Computed values

CuMo2Ti3 in #123 | DFT-r2SCAN | volume 15.3 Å³/atom
Pd5Co3 in #123 | DFT-r2SCAN | bulk modulus 179 GPa
IrCo5 in #123, biaxial ε_∥ = -1%, (001) plane | DFT-r2SCAN | net magnetic moment 1.67 μB/atom
Ni2TiHfGe4 in #99 | mBEEF | density of states within about 0.2 eV of the Fermi level 0.666 states/eV per atom
RhKCs2Cl6 in #225 | DFT-r2SCAN | median energy of the optical transitions 9.230 eV
ZrICl in P-1 | rVV10 | hole mass (harmonic mean over directions) 1.006 m_e | shear modulus (Hill average) 15.68 GPa | Young's modulus (Hill average) 40.05 GPa | highest zone-centre vibration of the computed cell 292.2 cm⁻¹ | energy relative to the C2/m order 12.99 meV/atom | Poisson's ratio (Hill average) 0.277
VMo3WC5 in #38 | DFT-PBEsol | density of states within about 0.2 eV of the Fermi level 0.388 states/eV per atom
Co7W in #225 | HSE12s | calculated band gap 0.00 eV